Simulation summary

Task: estimate the r²SCAN result for intermetallic Y2CoIrAl4 (Amm2).
Answer: number of electrons in occupied 3p states per Al atom 2.2 and band center ε_3p − EF of occupied Al states -2.94 eV

Task: estimate the r2SCAN+rVV10 result for C14H9BrOS (P21).
Answer: elastic stiffness C46 -0.5 GPa

Task: estimate the r²SCAN result for intermetallic Sc4AuZn3 (P4/mmm).
Answer: average volume per atom 18.6 Å³ per atom

Q: What does r2SCAN+rVV10 shifted to the HSE06 gap give for CaLaO2I (P2_1/m)?
A: The threshold energy for direct absorption of 1 per micrometer is 5.08 eV, the calculated absorption onset relative to the band gap is 0.03 eV, the threshold energy for direct absorption of 10 per micrometer is 5.56 eV, the direct optical absorption coefficient α at λ = 589 nm is 0.00 per μm and the maximum theoretical PV efficiency for a 0.5-micrometer-thick absorber (direct absorption only) is 0.0 %.